Relaxed structures from a DFT study of TiCpCl3 adsorbed on Si-terminated C54-TiSi2(111) precovered with 17.6 Ti per nm²

They can include metastable forms and reference structures, such as a clean host or a free molecule. Learned potentials proposed many of the starting structures, and made any amorphous part.

A slab (C5Cl3H5Si48Ti49, net moment 2.2 μB), relaxed in rev-vdW-DF2 with the first 30 atoms held:
110
Lattice="11.8869 0 0 -3.2621 11.4608 0 0 0 27.5" pbc="T T F"
Si 0.07 2.651 6
Si 6.014 2.651 6
Si 2.945 6.471 6
Si 8.889 6.471 6
Si -0.123 10.292 6
Si 5.82 10.292 6
Si 3.042 1.896 6.934
Si 8.986 1.896 6.934
Si -0.026 5.716 6.934
Si 5.917 5.716 6.934
Si 2.849 9.536 6.934
Si 8.792 9.536 6.934
Ti 5.072 0.384 7.256
Ti 11.016 0.384 7.256
Ti 2.004 4.204 7.256
Ti 7.947 4.204 7.256
Ti -1.065 8.024 7.256
Ti 4.879 8.024 7.256
Ti -0.968 3.448 8.19
Ti 4.975 3.448 8.19
Ti 1.907 7.269 8.19
Ti 7.85 7.269 8.19
Ti -1.162 11.089 8.19
Ti 4.782 11.089 8.19
Si 1.062 1.936 8.512
Si 7.005 1.936 8.512
Si 3.937 5.757 8.512
Si 9.88 5.757 8.512
Si 0.868 9.577 8.512
Si 6.812 9.577 8.512
Si 4.022 1.179 9.435
Si 9.972 1.175 9.435
Si 0.959 4.987 9.44
Si 6.89 4.985 9.431
Si -2.118 8.817 9.421
Si 3.833 8.814 9.428
Si 2.948 3.427 9.741
Si 8.895 3.415 9.714
Si -0.116 7.231 9.704
Si 5.826 7.233 9.708
Si 2.759 11.059 9.709
Si 8.698 11.061 9.71
Si 2.802 6.523 10.742
Si 8.724 6.511 10.711
Si -0.274 10.34 10.723
Si 5.686 10.352 10.723
Si -0.062 2.72 10.761
Si 5.843 2.695 10.76
Ti 1.965 1.207 11.009
Ti 7.911 1.213 11.008
Ti -1.112 5.031 10.987
Ti 4.839 5.028 11.023
Ti 1.773 8.844 10.985
Ti 7.714 8.841 10.993
Ti 4.935 0.371 11.849
Ti -1.23 7.992 11.826
Ti 4.757 8.006 11.846
Ti 10.904 0.381 11.865
Ti 1.882 4.18 11.918
Ti 7.806 4.168 11.857
Si 9.936 2.706 12.349
Si 0.916 6.538 12.318
Si 6.872 6.507 12.336
Si -2.155 10.329 12.326
Si 3.814 10.348 12.319
Si 3.985 2.724 12.444
Si 0.463 9.683 13.225
Si 6.604 2.056 13.323
Si 3.543 5.866 13.339
Si 9.44 5.884 13.259
Si 6.421 9.734 13.266
Si 0.714 2.107 13.408
Ti 2.794 0.626 13.544
Ti -0.32 4.489 13.548
Ti 8.748 0.657 13.582
Ti 5.664 4.477 13.611
Ti 2.607 8.295 13.569
Ti 8.503 8.293 13.591
Ti 8.514 3.545 14.346
Ti -0.552 7.39 14.276
Ti 5.476 7.384 14.316
Ti 2.387 11.169 14.282
Ti 8.361 11.22 14.337
Ti 2.551 3.544 14.633
Ti 7.514 6.011 14.949
Ti 1.543 6.075 14.865
Ti -1.5 9.805 14.899
Ti 4.449 9.83 14.92
Ti 4.662 2.188 15.018
Ti 10.588 2.2 14.962
Ti 1.228 9.004 15.642
Ti 7.422 1.308 15.728
Ti 10.296 5.205 15.658
Ti 7.208 9.065 15.679
Ti 4.361 5.287 15.846
Ti 1.712 1.163 15.863
Cl 2.012 5.011 16.95
Cl 5.604 1.785 17.264
H 0.368 1.839 17.52
Ti 3.287 2.95 17.505
H -0.842 11.426 17.569
C 2.391 0.94 18.11
C 1.324 1.914 18.083
Cl 4.925 4.804 18.137
C 1.584 2.856 19.126
C 3.264 1.296 19.187
H 0.978 3.729 19.353
H 4.168 0.762 19.464
C 2.765 2.465 19.803
H 3.233 3.001 20.625

A slab (C5Cl3H5Si48Ti49, net moment 1.4 μB), relaxed in rev-vdW-DF2 with the first 30 atoms held:
110
Lattice="11.8869 0 0 -3.2621 11.4608 0 0 0 27.5" pbc="T T F"
Si 0.07 2.651 6
Si 6.014 2.651 6
Si 2.945 6.471 6
Si 8.889 6.471 6
Si -0.123 10.292 6
Si 5.82 10.292 6
Si 3.042 1.896 6.934
Si 8.986 1.896 6.934
Si -0.026 5.716 6.934
Si 5.917 5.716 6.934
Si 2.849 9.536 6.934
Si 8.792 9.536 6.934
Ti 5.072 0.384 7.256
Ti 11.016 0.384 7.256
Ti 2.004 4.204 7.256
Ti 7.947 4.204 7.256
Ti -1.065 8.024 7.256
Ti 4.879 8.024 7.256
Ti -0.968 3.448 8.19
Ti 4.975 3.448 8.19
Ti 1.907 7.269 8.19
Ti 7.85 7.269 8.19
Ti -1.162 11.089 8.19
Ti 4.782 11.089 8.19
Si 1.062 1.936 8.512
Si 7.005 1.936 8.512
Si 3.937 5.757 8.512
Si 9.88 5.757 8.512
Si 0.868 9.577 8.512
Si 6.812 9.577 8.512
Si 4.016 1.163 9.434
Si 9.964 1.167 9.439
Si 0.958 4.998 9.425
Si 6.893 4.996 9.421
Si -2.113 8.819 9.436
Si 3.832 8.819 9.434
Si 2.952 3.404 9.702
Si 8.896 3.41 9.706
Si -0.115 7.243 9.713
Si 5.824 7.24 9.711
Si 2.767 11.063 9.729
Si 8.704 11.069 9.738
Si -0.063 2.704 10.735
Si 5.852 2.686 10.735
Si 2.81 6.537 10.713
Si 8.748 6.53 10.734
Si -0.292 10.325 10.724
Si 5.67 10.359 10.75
Ti 1.973 1.202 11.046
Ti 7.91 1.216 11.018
Ti -1.098 5.03 10.984
Ti 4.837 5.019 10.992
Ti 7.707 8.85 11.004
Ti 1.782 8.859 11.014
Ti 1.888 4.202 11.822
Ti 7.791 4.177 11.829
Ti 4.909 0.342 11.864
Ti 10.883 0.355 11.9
Ti -1.195 8.012 11.862
Ti 4.76 8.029 11.859
Si 3.986 2.657 12.343
Si 9.941 2.71 12.313
Si 6.86 6.505 12.311
Si 0.967 6.556 12.335
Si -2.116 10.387 12.432
Si 3.819 10.372 12.389
Si 3.555 5.939 13.249
Si 6.563 2.037 13.298
Si 0.649 2.073 13.284
Si 9.493 5.867 13.271
Si 0.463 9.722 13.282
Si 6.478 9.763 13.376
Ti -0.243 4.487 13.547
Ti 8.546 8.265 13.524
Ti 8.728 0.662 13.647
Ti 5.644 4.467 13.587
Ti 2.612 8.321 13.635
Ti 2.753 0.662 13.769
Ti 8.475 3.575 14.243
Ti 2.636 3.619 14.254
Ti -0.453 7.349 14.33
Ti 5.492 7.388 14.275
Ti 2.333 11.21 14.345
Ti 8.33 11.222 14.59
Ti 10.526 2.277 14.89
Ti 1.599 6.005 14.929
Ti 7.528 6.012 14.91
Ti 4.613 2.218 14.981
Ti -1.48 9.718 14.956
Ti 4.492 9.874 14.992
Ti 10.32 5.053 15.713
Ti 4.354 5.267 15.659
Ti 1.238 9.043 15.716
Ti 7.388 1.42 15.776
Ti 1.097 1.923 15.828
Ti 7.385 8.965 15.836
C -2.615 10.229 16.841
H -1.508 9.745 16.889
Ti 6.993 11.429 17.012
Cl -0.669 3.231 17.194
Cl 5.314 9.548 17.229
C 0.687 0.198 17.338
H 1.713 0.67 17.265
C 8.287 9.621 17.768
Cl 8.395 1.347 17.934
H 8.142 8.523 17.863
C 0 0.272 18.617
C 7.989 10.509 18.866
H -0.037 1.154 19.255
H 7.387 10.255 19.736

A slab (C5Cl3H5Si48Ti49, net moment 1.6 μB), relaxed in rev-vdW-DF2 with the first 30 atoms held:
110
Lattice="11.8869 0 0 -3.2621 11.4608 0 0 0 27.5" pbc="T T F"
Si 0.07 2.651 6
Si 6.014 2.651 6
Si 2.945 6.471 6
Si 8.889 6.471 6
Si -0.123 10.292 6
Si 5.82 10.292 6
Si 3.042 1.896 6.934
Si 8.986 1.896 6.934
Si -0.026 5.716 6.934
Si 5.917 5.716 6.934
Si 2.849 9.536 6.934
Si 8.792 9.536 6.934
Ti 5.072 0.384 7.256
Ti 11.016 0.384 7.256
Ti 2.004 4.204 7.256
Ti 7.947 4.204 7.256
Ti -1.065 8.024 7.256
Ti 4.879 8.024 7.256
Ti -0.968 3.448 8.19
Ti 4.975 3.448 8.19
Ti 1.907 7.269 8.19
Ti 7.85 7.269 8.19
Ti -1.162 11.089 8.19
Ti 4.782 11.089 8.19
Si 1.062 1.936 8.512
Si 7.005 1.936 8.512
Si 3.937 5.757 8.512
Si 9.88 5.757 8.512
Si 0.868 9.577 8.512
Si 6.812 9.577 8.512
Si 4.025 1.173 9.434
Si 9.964 1.167 9.436
Si 0.95 4.997 9.427
Si 6.899 4.992 9.432
Si -2.117 8.818 9.435
Si 3.836 8.818 9.429
Si 2.959 3.416 9.712
Si 8.895 3.413 9.714
Si -0.122 7.241 9.71
Si 5.837 7.237 9.711
Si 2.761 11.062 9.722
Si 8.706 11.062 9.727
Si -0.087 2.693 10.723
Si 5.861 2.701 10.727
Si 2.803 6.522 10.715
Si 8.731 6.527 10.722
Si 5.675 10.339 10.746
Si -0.278 10.352 10.743
Ti 1.969 1.215 11.014
Ti 7.909 1.204 11.019
Ti -1.113 5.026 10.993
Ti 4.849 5.028 11.017
Ti 1.774 8.857 10.996
Ti 7.728 8.859 11.039
Ti 1.845 4.182 11.825
Ti 4.752 8.007 11.836
Ti 4.937 0.375 11.865
Ti 10.882 0.352 11.873
Ti 7.81 4.188 11.852
Ti -1.209 8.013 11.855
Si 9.942 2.693 12.339
Si 0.907 6.522 12.293
Si 4.015 2.756 12.384
Si 6.896 6.534 12.37
Si -2.112 10.354 12.418
Si 3.835 10.355 12.388
Si 3.539 5.844 13.245
Si 0.65 2.063 13.298
Si 6.628 2.083 13.286
Si 9.458 5.928 13.281
Si 0.488 9.726 13.328
Si 6.396 9.713 13.35
Ti 2.601 8.27 13.508
Ti 2.812 0.699 13.609
Ti 8.751 0.664 13.635
Ti -0.31 4.486 13.572
Ti 5.697 4.483 13.687
Ti 8.554 8.325 13.701
Ti 2.486 3.582 14.326
Ti 8.556 3.595 14.315
Ti -0.487 7.398 14.283
Ti 5.431 7.392 14.289
Ti 2.381 11.218 14.376
Ti 8.345 11.214 14.382
Ti 1.542 6.025 14.861
Ti 4.697 2.209 14.971
Ti 10.594 2.205 14.964
Ti 7.499 6.026 14.983
Ti 4.364 9.832 15.084
Ti -1.386 9.901 15.066
Ti 1.485 1.395 15.731
Ti 7.342 1.472 15.743
Ti 4.203 5.309 15.712
Ti 10.287 5.259 15.675
Ti 1.43 8.91 15.742
Ti 7.176 9.006 15.737
Cl 3.11 3.223 16.747
Ti 2.251 11.327 17.147
Cl 3.351 9.123 17.308
Cl -0.05 10.153 17.333
H 6.127 2.981 17.432
H 8.276 1.321 17.819
C 6.092 1.996 17.912
C 7.229 1.117 18.111
C 5.036 1.511 18.755
H 4.053 1.957 18.862
C 6.851 0.147 19.091
H 4.223 10.801 19.448
C 5.52 0.395 19.48
H 1.676 11.254 20.176

A slab (C5Cl3H5Si48Ti49, net moment 2.3 μB), relaxed in rev-vdW-DF2 with the first 30 atoms held:
110
Lattice="11.8869 0 0 -3.2621 11.4608 0 0 0 27.5" pbc="T T F"
Si 0.07 2.651 6
Si 6.014 2.651 6
Si 2.945 6.471 6
Si 8.889 6.471 6
Si -0.123 10.292 6
Si 5.82 10.292 6
Si 3.042 1.896 6.934
Si 8.986 1.896 6.934
Si -0.026 5.716 6.934
Si 5.917 5.716 6.934
Si 2.849 9.536 6.934
Si 8.792 9.536 6.934
Ti 5.072 0.384 7.256
Ti 11.016 0.384 7.256
Ti 2.004 4.204 7.256
Ti 7.947 4.204 7.256
Ti -1.065 8.024 7.256
Ti 4.879 8.024 7.256
Ti -0.968 3.448 8.19
Ti 4.975 3.448 8.19
Ti 1.907 7.269 8.19
Ti 7.85 7.269 8.19
Ti -1.162 11.089 8.19
Ti 4.782 11.089 8.19
Si 1.062 1.936 8.512
Si 7.005 1.936 8.512
Si 3.937 5.757 8.512
Si 9.88 5.757 8.512
Si 0.868 9.577 8.512
Si 6.812 9.577 8.512
Si 4.022 1.176 9.429
Si 9.97 1.177 9.433
Si 0.947 4.989 9.437
Si 6.902 4.994 9.431
Si -2.115 8.813 9.428
Si 3.829 8.811 9.431
Si 2.947 3.423 9.722
Si 8.907 3.423 9.722
Si -0.115 7.234 9.722
Si 5.827 7.236 9.712
Si 2.763 11.059 9.712
Si 8.698 11.059 9.712
Si -0.095 2.698 10.725
Si 5.868 2.705 10.722
Si 8.751 6.518 10.734
Si -0.269 10.346 10.717
Si 5.673 10.345 10.719
Si 2.78 6.517 10.75
Ti 1.961 1.211 11.003
Ti 7.916 1.213 11.009
Ti 4.838 5.031 11.002
Ti 1.772 8.848 11.001
Ti 7.717 8.848 10.997
Ti -1.086 5.031 11.051
Ti 4.937 0.369 11.844
Ti 4.736 8.004 11.849
Ti 10.879 0.373 11.854
Ti 1.845 4.165 11.879
Ti 7.813 4.19 11.851
Ti -1.204 8.001 11.857
Si 3.994 2.712 12.334
Si 6.869 6.537 12.329
Si -2.137 10.351 12.318
Si 3.822 10.361 12.341
Si 9.995 2.75 12.416
Si 0.926 6.512 12.403
Si 6.597 2.071 13.265
Si 3.534 5.906 13.313
Si 9.499 5.875 13.328
Si 0.462 9.731 13.251
Si 6.403 9.729 13.274
Si 0.655 2.089 13.36
Ti 5.652 4.487 13.549
Ti 2.784 0.672 13.57
Ti 8.74 0.687 13.619
Ti 2.589 8.333 13.589
Ti 8.53 8.296 13.575
Ti -0.225 4.495 13.807
Ti 2.618 3.573 14.337
Ti 8.457 3.582 14.324
Ti -0.482 7.437 14.343
Ti 5.458 7.397 14.325
Ti 2.393 11.233 14.308
Ti 8.339 11.197 14.284
Ti 4.653 2.201 14.949
Ti 7.478 6.019 14.93
Ti -1.504 9.854 14.918
Ti 4.45 9.855 14.941
Ti 10.59 2.257 15.031
Ti 1.633 6.093 15.021
Ti 7.407 1.399 15.696
Ti 4.372 5.184 15.712
Ti 7.232 9.019 15.673
Ti 1.243 9.126 15.667
Ti 1.504 1.327 15.795
Ti 10.161 5.201 15.847
Cl 11.391 1.685 17.21
Ti 0.41 4.106 17.253
Cl 2.559 5.779 17.251
H -1.281 6.792 17.547
Cl 2.442 2.514 17.711
H 9.238 4.378 17.794
C -0.948 5.881 18.065
C 10.242 4.623 18.18
C 0.163 5.835 18.952
C -0.932 3.839 19.148
H 0.882 6.636 19.087
H 10.666 2.853 19.496
C 0.173 4.591 19.615
H 0.914 4.257 20.337

A slab (C5Cl3H5Si48Ti49, net moment 0.2 μB), relaxed in rev-vdW-DF2 with the first 30 atoms held:
110
Lattice="11.8869 0 0 -3.2621 11.4608 0 0 0 27.5" pbc="T T F"
Si 0.07 2.651 6
Si 6.014 2.651 6
Si 2.945 6.471 6
Si 8.889 6.471 6
Si -0.123 10.292 6
Si 5.82 10.292 6
Si 3.042 1.896 6.934
Si 8.986 1.896 6.934
Si -0.026 5.716 6.934
Si 5.917 5.716 6.934
Si 2.849 9.536 6.934
Si 8.792 9.536 6.934
Ti 5.072 0.384 7.256
Ti 11.016 0.384 7.256
Ti 2.004 4.204 7.256
Ti 7.947 4.204 7.256
Ti -1.065 8.024 7.256
Ti 4.879 8.024 7.256
Ti -0.968 3.448 8.19
Ti 4.975 3.448 8.19
Ti 1.907 7.269 8.19
Ti 7.85 7.269 8.19
Ti -1.162 11.089 8.19
Ti 4.782 11.089 8.19
Si 1.062 1.936 8.512
Si 7.005 1.936 8.512
Si 3.937 5.757 8.512
Si 9.88 5.757 8.512
Si 0.868 9.577 8.512
Si 6.812 9.577 8.512
Si 4.023 1.17 9.431
Si 9.968 1.171 9.435
Si 0.955 4.993 9.436
Si 6.895 5 9.42
Si -2.115 8.812 9.432
Si 3.827 8.815 9.432
Si 2.945 3.415 9.716
Si 8.904 3.414 9.707
Si -0.111 7.24 9.721
Si 5.823 7.244 9.715
Si 2.766 11.062 9.72
Si 8.698 11.056 9.716
Si -0.075 2.712 10.739
Si 5.862 2.699 10.726
Si 2.782 6.517 10.731
Si 8.744 6.529 10.716
Si -0.268 10.336 10.736
Si 5.665 10.347 10.738
Ti 1.962 1.207 10.997
Ti 7.919 1.22 11.022
Ti -1.096 5.037 11.018
Ti 4.83 5.026 10.989
Ti 1.783 8.843 11.024
Ti 7.711 8.851 11.002
Ti 7.806 4.201 11.817
Ti 4.937 0.358 11.858
Ti 10.885 0.371 11.87
Ti 1.869 4.178 11.874
Ti -1.201 7.992 11.862
Ti 4.729 8.004 11.86
Si 3.997 2.699 12.346
Si 6.87 6.542 12.32
Si -2.16 10.329 12.333
Si 9.964 2.716 12.351
Si 0.968 6.536 12.408
Si 3.816 10.36 12.386
Si 6.568 2.066 13.263
Si 3.508 5.916 13.334
Si 9.469 5.907 13.281
Si 0.487 9.698 13.277
Si 6.415 9.749 13.294
Si 0.654 2.094 13.368
Ti 2.773 0.63 13.523
Ti 5.624 4.51 13.514
Ti 8.733 0.679 13.65
Ti -0.292 4.505 13.631
Ti 8.527 8.304 13.599
Ti 2.619 8.321 13.672
Ti 8.458 3.576 14.199
Ti 5.484 7.42 14.319
Ti 8.342 11.235 14.345
Ti 2.608 3.548 14.399
Ti -0.488 7.392 14.353
Ti 2.381 11.24 14.361
Ti 7.482 6.021 14.91
Ti -1.492 9.823 14.918
Ti 4.641 2.25 14.983
Ti 10.546 2.292 15.02
Ti 4.47 9.885 14.987
Ti 1.59 5.998 15.051
Ti 7.363 1.54 15.709
Ti 7.246 9.041 15.69
Ti 1.235 9.059 15.706
Ti 1.647 1.29 15.774
Ti 10.122 5.129 15.751
Ti 4.347 5.256 15.758
Cl 5.315 3.314 17.2
Ti 2.859 3.31 17.26
Cl 10.163 3.288 17.33
Cl 2.515 5.761 17.415
H 0.285 1.539 17.519
H 2.695 0.202 17.609
C 1.216 1.892 18.009
C 2.461 1.168 18.09
C 1.284 2.977 18.938
C 3.264 1.82 19.066
H 0.501 3.712 19.098
H 4.277 1.531 19.338
C 2.54 2.917 19.592
H 2.906 3.619 20.339
